DFT (r2SCAN) predicts that O5 Ta1 V1 in I4mm (at a pressure of 4 GPa) has an a of 5.083 Å, a c-axis length of 8.970 Å, a crystallographic density Dx of 4.469 g cm⁻³ and an average nearest-neighbor distance of 1.784 Å.
DFT (r2SCAN) gives C1 Ge3 in C2/m (ε_biax = +1% in the (010) plane) an a of 7.392 Å, a unit-cell parameter b of 7.315 Å, a c-axis length of 6.200 Å, a crystallographic density Dx of 5.585 g cm⁻³, an average nearest-neighbor distance of 1.947 Å and a shortest Ge–X distance (X in the first shell) of 2.040 Å.